First-principles data

crystal, symmetry, system, method, remark, result, observed
KSrCaNF2, P3m1, (11-20) surface, r2SCAN, -, surface energy γ 0.8 J m⁻², -
FeGe16Si6O44(PO4), "C2, No. 5", -, HSEsol, -, ΔEf -2.1 eV/atom, -
Dy3Co11B4, "P6/mmm, No. 191", -, r2SCAN, 4f moments left out; the magnetic order is undecided, net magnetic moment μ 0.6 Bohr magnetons per atom, saturation moment per atom 1.06 μB
Ag2MgSn3Se4S4 (1 0 0), "C2/m, No. 12", -, r2SCAN, -, valence band maximum below the vacuum level 5.6 eV, -
Sc4Ag3Ga (1 1 3), "P4/mmm, No. 123", -, r2SCAN, -, surface energy γ 1.4 J m⁻², -
NaFe4Pt2 (1 1 0), "P4_2/mnm, No. 136", -, r2SCAN, -, surface energy γ 1.2 J m⁻², -
YFe4B, "P6/mmm, No. 191", -, r2SCAN, -, net magnetic moment μ 1.4 Bohr magnetons per atom, -
TiNb15Co16Ge12Si4 (12-32), "R3m, No. 160", non-spin-polarized, r2SCAN, -, surface energy γ 2.8 J m⁻², -
AuAlTe2 (1 0 1), "I-42d, No. 122", -, r2SCAN+rVV10, may be polar, surface energy γ 0.4 J m⁻², -
BaIrGa4, "Pmma, No. 51", -, r2SCAN, -, G-modulus 33 GPa; E 83 GPa, -
Ba2FeS4, P21/m, "neutral S vacancy, S-rich", r2SCAN+rVV10, -, E_form 1.2 eV, -
Ca2NiHfO6, "P2_1/c, No. 14", -, r2SCAN, -, ΔEf -2.7 eV/atom, -
Hf15Ti47TaSi, "Pm, No. 6", -, r2SCAN, -, density ρ 7.24 g/cm^3; decomposition energy (negative if stable) 64 meV atom⁻¹; energy of cohesion 5.11 eV/atom; electronic density of states at the Fermi level N(EF) 0.94 per eV per atom, -
HfTiCN, "P4/nmm, No. 129", -, r2SCAN, -, G-modulus 204 GPa; E 485 GPa, -
α-SrSiO3, -, -, "derived from the study of a defect (r2SCAN, against HSE06's band edges), and from the study of self-trapping (r2SCAN, with the carrier's self-interaction removed)", -, ΔE for replacing h⁺ with H⁺ -1.19 eV, -
Ni7Ir3, C2/m, -, r2SCAN, -, G-modulus 108 GPa; E 282 GPa, -
Sr3(SO4)F4, Pmma, (110) surface, r2SCAN, -, surface energy γ 0.5 J m⁻², -
LiB18N18, "P-3m1, No. 164", non-spin-polarized, r2SCAN+D4, -, density ρ 2.29 g/cm^3, -
HfTa2C3, "P6_3mc, No. 186", -, r2SCAN, -, volume 12 Å^3/atom, -
Ba3AgSbO6, "R-3c, No. 167", -, HSE06, -, computed direct gap Eg^dir 3.93 eV; computed band gap with SOC 3.54 eV, -
LiGaS2, "Pna2_1, No. 33", -, r2SCAN, -, electron DOS mass 0.43 m0; density of states effective mass of holes mdh 1.41 m0; minimum interband spacing to the next-higher band over near-edge electron states 0.38 eV; electron effective mass in the lightest direction 0.37 m0; effective electron mass mn* in the direction of largest mass 0.57 m0; splitting between the spin-up and spin-down conduction band minima 0.00 eV, -
LiHgBO3, "P-6, No. 174", -, a fit to the RPA's screening (on r2SCAN's bands), -, inverse screening length 1.37 Å⁻¹, -
ScHf2In2N2, "R-3m, No. 166", -, r2SCAN, -, ΔEf -1.2 eV/atom, -
K6FeSi8, "P-1, No. 2", -, r2SCAN, -, largest site-resolved magnetic moment 2.93 μB; magnetization 0.00 T; energy change from FM to the most stable non-FM ordering -12 meV per magnetic atom, -